First-principles data

crystal & space group & theory & enthalpy of formation [eV atom⁻¹] \\
\hline
Ag$_{2}$PbS$_{2}$ & P$\bar{3}$m1 & HSE06 hybrid DFT & -0.29 \\